## O site occupied by H in a stack of amorphous HfO2 between two W(110) contacts with an extra 6.2 O per nm², 1.3 Å from the outermost electrode layer at interface 1, site with 1 Hf + 2 W nearest neighbours, areal density 8.8×10¹³ cm⁻²
LAK results
remark: one site in one model; only its sign was checked against measurements
ΔSBH for electrons (positive = increase in effective work function): -0.07 eV

## disilicon dinitride oxide (space group Cmc21), oxygen divacancy, charge -1, spin 1/2, about Cs symmetry, nucleus: Si with 1 O at 1.64 Å and 3 N at 1.72 to 1.74 Å, 3.07 Å from the atom with the most spin, mean of 2 alike
DD-PBE0 on HSE06 geometries results
Voronoi spin population of the atom: 0.002 electrons

## H loss from cyclo[C(CHC)CH(O)CHCHCHCH]* to the surface, giving cyclo[C(CHC)CH(O)CHCCHCH]* + H*, on Ru(10-11)
rev-vdW-DF2 results
remark: not checked against measurements
ΔE of reaction with adsorbates at infinite separation: -0.06 eV

## monoclinic zirconium(IV) oxide (space group P21/c), niobium atom occupying a zirconium lattice site
r2SCAN results
r_min(Nb–O), charge state q = 0: 2.01 Å
displacement of Nb from the lattice site in charge state 0: 0.03 Å
r_min(Nb–O), charge state q = -1: 2.10 Å
displacement of Nb from the lattice site in charge state -1: 0.06 Å

## the reaction Co(NO)* → Co* + NO* on Si-terminated CoSi2(111)
rev-vdW-DF2 results
remark: this method missed its lab check; an earlier saddle may be higher
reaction barrier measured from the adsorbed reactant: 1.52 eV

## CH3NCH adspecies on the Al termination of CuAl2(001) (theta phase)
r2SCAN+rVV10//rev-vdW-DF2 results
remark: the same calculation in rev-vdW-DF2 missed its lab check
formation energy relative to CH4(g), NH3(g) and H2(g): 1.82 eV

## (101) face of alpha-cristobalite SiO2 carrying 4.9 hydroxyls per square nanometre as single silanols, C atom (in a molecule with no bond to the surface; bonded to 3 H and N; one of 6 alike) of intact adsorbed HfCp(NMe2)3, coverage 0.61 × 10¹⁴ cm⁻²
r2SCAN on r2SCAN+rVV10 geometries results
initial-state Bader charge of C (no core hole): 0.41 e
Bader charge of C with the core hole (hole charge included): -0.73 e
change in adsorbate Bader electron population from the ground state to the core-hole state (overestimates electron transfer): 0.05
highest minus lowest initial-state C 1s core-level shift (CLS) among like atoms: 0.51 eV

## Hf0.5Zr0.5O2:Mg (Pca2₁, 6.25% cation-site substitution, 3.12% of O sites vacant for charge balance), (001) thin film under +2% biaxial strain, one quasirandom Hf15Zr15Mg2O62 supercell
PBEsol results
remark: not checked against measurements
unit-cell parameter a: 5.318 Å
b-axis lattice parameter: 5.141 Å
unit-cell edge c: 5.012 Å

## Er-substituted wurtzite AlN (33.3% cation-site substitution), zero external stress, random alloy modelled by one Al32Er16N48 SQS
r2SCAN results
longitudinal sound velocity v33^D: 6.76 km/s

## gas-phase dissociative electron attachment e⁻ + Si(allyl)Cl3 → Si(allyl)Cl2 + Cl⁻
r2SCAN-D4//ωB97X-D3(BJ) results
remark: not checked against measurements
thermochemical threshold at 0 K: 1.07 eV

## the gas-phase dissociative electron attachment e⁻ + MoCpMe(CO) → MoCp(CO)⁻ + CH3
PBE0-D3(BJ)//ωB97X-D3(BJ) results
remark: not checked against measurements; a ground state's spin is unsure
thermochemical threshold at 0 K: 1.61 eV

## gaseous WBr5, name: tungsten pentabromide
binary-encounter-Bethe (BEB) theory on Hartree-Fock orbitals with an ωB97M-V threshold results
remark: not checked against measurements; its ionization threshold is unsure; Hartree-Fock's electronic state may differ from DFT's
total cross section for ionization by electron impact at 10 eV: 0.298 Å²
total cross section for ionization by electron impact at 12 eV: 1.18 Å²
total cross section for ionization by electron impact at 15 eV: 4.34 Å²
total cross section for ionization by electron impact at 20 eV: 10.5 Å²
total cross section for ionization by electron impact at 30 eV: 17.7 Å²
total cross section for ionization by electron impact at 50 eV: 22.7 Å²

## BuNH2 adsorbed on diamond(100)-(2×1), with one H on each dimer atom, 0.99 intact molecules per nm²
r2SCAN+rVV10 results
energy cost of deforming the surface to its adsorbed geometry: 0.00 eV
adsorbate preparation energy: 0.00 eV
interaction energy of the deformed adsorbate and surface: -0.42 eV
Ec^nl contribution to E_ads: -0.32 eV

## polar orthorhombic (Pca21) HfO2 with Lu on 6.25% of the cation sites and compensating vacancies on 1.56% of the O sites, stress-free, one quasi-random Hf30Lu2O63 cell
r2SCAN+rVV10 results
remark: not checked against measurements
direction-averaged optical permittivity: 4.67

## β-Ga2O3 (space group C2/m), P on O's site, in its lowest form at each charge
HSE06 results
remark: its two charges lie on unlike sites or axes; not checked against measurements
(+1/-1) charge transition level above the VBM at -1.5% hydrostatic volume change: 3.149 eV
(+1/-1) charge transition level above the VBM at +1.5% hydrostatic volume change: 3.163 eV
Fermi level above EV at which the stable charge state changes between +1 and -1, with -2% biaxial strain in the (001) plane: 2.888 eV
Fermi level above EV at which the stable charge state changes between +1 and -1, with +2% biaxial strain in the (001) plane: 3.334 eV
CTL (+1/-1) referenced to the valence band edge at -1% strain, uniaxial loading along [100]: 3.088 eV
CTL (+1/-1) referenced to the valence band edge at +1% strain, uniaxial loading along [100]: 3.218 eV

## a-In–Ga–Zn–O with cation ratio In:Ga:Zn = 1:3:2, Zn atom (bonded to 5 O; to 4 O without the defect; 3.87 Å from the defect) at interstitial H (charge -1; as a hydroxyl; nearest metals Ga at 2.3 Å, Zn at 2.5 Å, Ga at 2.8 Å, Zn at 2.8 Å and Ga at 2.9 Å)
r2SCAN results
remark: not checked against measurements; a learned potential made the glass; metals trap two of the electrons, and in HSE06 such forms are almost never as stable as charge +1; without the cell's charged background, about 0.2 eV higher per unit of positive charge; with the core hole its sign may differ
Zn 1s binding energy shift without final-state effects, relative to the Zn average in the defect-free film: -0.29 eV
initial-state Zn 1s core-level binding energy shift relative to the same atom in the defect-free structure: 0.11 eV

## initially bare W(110), after adsorbing 4.7 Cl per nm², reaction Cl(g) → Cl(surface), 0.85 nm² cell
rev-vdW-DF2//r2SCAN+rVV10 results
remark: r2SCAN+rVV10 missed its lab check
mean energy change of the reaction on going from zero to this coverage: -4.24 eV

## O2 as a molecular interstitial in an amorphous oxide with cation composition Ga:Zn = 5:1, void-adjacent site, q = 0 geometry: triplet O2, d(O–Zn) = 2.46 Å, no metal bond on the second O, EF = E_CBM, referenced to gas-phase O2
r2SCAN results
remark: a learned potential made the glass; not checked against measurements, and a related check on crystals missed; without dispersion; one site in one model
formation energy in charge state 0: 1.30 eV
formation energy in charge state -1: 0.39 eV
formation energy in charge state -2: -0.36 eV

## the gas-phase dissociative ionization e⁻ + Ir(CO)(CNMe) → Ir(CO) + CNMe⁺ + 2 e⁻, CNMe: methyl isocyanide
CCSD(T)//ωB97X-D3(BJ) results
remark: not checked against measurements
thermochemical threshold at 0 K: 13.54 eV

## amorphous InGaZnO4 of low density (5.24 g/cm³), O atom (bonded to 2 Ga and 1 Zn at 1.81 to 2.09 Å), defect-free, quenched sample 1
HSE06 on r2SCAN geometries results
remark: such values missed their lab check; a learned potential made the glass
C_Q (e²qQ/h) of ¹⁷O: 5.61 MHz

## initially clean α-Al2O3(0001) slab in which 5.1 oxygen atoms per nm² have each been exchanged for 2 Br, surface unit cell of 1.37 nm²
r2SCAN+rVV10 results
remark: a rebuilt layer, which a real surface needn't reach
mean net atomic charge (Bader) of added Br with 1 Al neighbours: -0.78 e
mean length of the Br-Al bonds formed by added Br with Al coordination number 1: 2.264 Å

## N2H4* → NH2NH* + H* on Mo(110) already carrying 10.7 × 10¹⁴ O adatoms/cm², 1.12 nm² surface supercell
r2SCAN+rVV10//rev-vdW-DF2 results
remark: the same calculation in rev-vdW-DF2 missed its lab check on clean surfaces' barriers; the layer rearranges into a lower form than its reference; the layer has a lower arrangement that the search missed; the barrier may be too high, as the path starts above the reactants' lowest state
reverse activation barrier from the separately adsorbed products: 1.89 eV

## clean Si(001)-2×1 with its top two layers of Ge, reaction PH3(g) → PH2* + H* (dissociative adsorption) at the two atoms of one dimer (bare Ge and bare Ge), surface cell area 2.36 nm²
transition-state theory on r2SCAN+rVV10 results
remark: this method missed its lab check on barriers
log10 of the number of barrier crossings per second per free site from the gas at 1 Torr, 400 °C: 2.9
log10 of the number of barrier crossings per second per free site from the gas at 1 Torr, 600 °C: 2.8
log10 of the number of barrier crossings per second per free site from the gas at 1 Torr, 800 °C: 2.8
log10 of the number of barrier crossings per second per free site from the gas at 1 Torr, 1000 °C: 2.8
common logarithm of the rate constant in s⁻¹ for the adsorbed reactant to cross the barrier at 400 °C: 5.8
common logarithm of the rate constant in s⁻¹ for the adsorbed reactant to cross the barrier at 600 °C: 7.3

## organosilicate glass (SiCOH) with CH3/Si = 2/3 (Si27C18O45H54 model), reaction Si-CH3 + H2 → Si-H + CH4 of one molecule with one Si-CH3 bond, for one representative 1.83 Å Si–C bond, attacked Si coordinated by 3 O and 1 C, leaving C by 3 H and 1 Si, at 109°, 111° and 112° to the breaking bond
r2SCAN+rVV10 results
remark: the glass is a bond-switching model; other bonds change too
zero-point energy correction to the transition-state energy relative to the free gas and the empty glass: 0.14 eV